{"formula": "AgZn6AlTe2S6", "sg": "Cm", "xc": "r²SCAN", "formation energy [eV per atom]": -0.81}